Calculated properties

GGA-PBEsol predicts that YAg2Si2 (I4/mmm) has an atomic volume of 17.8 Å^3/atom.